- monoclinic ZrO2 (P21/c), Nb on Zr's site next to a vacancy of O, charge -1, spin 1, on the O site with 4 Zr at a mean 2.21 Å, about C1 symmetry, nucleus: Zr with 6 O at 2.01 to 2.32 Å, 3.3 Å from the atom with the most spin: DD-PBE0 on HSE06 geometries (remark: not checked against measurements) quadrupole coupling eQVzz/h of ⁹¹Zr -25.9 MHz
- ordered Hf0.5Zr0.5O2 (Pc, #7), Ti_{Hf}-Al_{Hf} associate, polar orthorhombic phase, Hf and Zr in alternate (001) planes, charge -2, spin 1/2, about C1 symmetry, nucleus: Zr with 7 O at 2.05 to 2.24 Å, 3.39 Å from the atom with the most spin: DD-PBE0 on HSE06 geometries (remark: not checked against measurements) quadrupole coupling eQVzz/h of ⁹¹Zr 15.7 MHz